First-principles data

Se1 Te1 Zn2 [R-3m] by PET-MAD-S 1.6 (machine-learned potential) -> enthalpy of formation -0.38 eV/atom